DFT results

Within PBEsol, HgMg3S2Se2 (Pmm2) is found to have an elastic Debye temperature θD of 224.5 K.
Zn5S4Se (Cm) was studied in PET-OMat-S (machine-learned potential), where its volume equals 20.8 Å³ per atom.
SrMg (Pm-3m) was studied in LDA, where its computed band gap Eg equals 0.00 eV.
Within PET-OMat-S (machine-learned potential), Ba2ZrTiO6 (P4/mmm) (-0.8% biaxial strain in the (100) plane) is found to have a volume of 14.0 Å³ per atom.
SiGe3O8 (Immm) (-2% biaxial strain in the (001) plane) was studied in rigid-ion Morse (force field), where its volume equals 8.9 Å³ per atom.
Zn3SiO5 (P4/nmm) (-1% biaxial strain in the (001) plane) was studied in PBE, where its cell parameter a equals 6.401 angstrom, its length of lattice vector c equals 4.784 angstrom, its crystal density equals 5.154 g/cm³, its mean nearest-neighbour distance equals 1.809 angstrom, its smallest first-neighbour distance of zinc equals 1.911 angstrom and its distance from Zn to its farthest first-shell neighbor equals 2.366 angstrom.
MgZnGe2O6 (R3) was studied in mBJ, where its computed band gap Eg equals 4.56 eV.
Within optB86b-vdW, FeCo2Ni (P2/m) (on the lattice of FeCo2Pd) is found to have a computed band gap Eg of 0.00 eV.
Pd2MnNiO4 (P2/m) was studied in optB88-vdW, where its DOS near EF (about ±0.2 eV) equals 0.462 states/eV per atom, its degree of spin polarisation around EF equals -18.18 % and its largest on-site spin moment equals 2.560 μ_B.
SrCa2F6 (P-3m1) was studied in PBE, where its hole effective mass (harmonic mean over directions) equals 2.609 m₀, its arithmetic mean of the Voigt and Reuss shear moduli equals 35.75 GPa, its Young's modulus E in the Hill approximation equals 91.85 GPa, its elastic constant C11 equals 112.9 GPa and its elastic constant C12 equals 47.18 GPa.
Within PBE, Sn3SiO8 (R-3) (remark: doubtful: the k-points may have missed a band edge, or a crossing of bands) is found to have a hole effective mass (harmonic mean over directions) of 3.273 m₀.
Au5Cu3Sn8 (P2/m) was studied in PET-MAD-S 1.6 (machine-learned potential), where its volume equals 21.3 Å³ per atom.